First-principles data

Task: estimate the r2SCAN linear response result for B2 FeCo (transition: Curie).
Answer: Curie temperature TC in the mean-field approximation (linear-response method) 3083 K, Weiss constant θ from linear-response Jij 2705 K, magnon bandwidth from linear-response theory 1467 meV and spin wave stiffness coefficient calculated by the linear-response method 639 meV Å²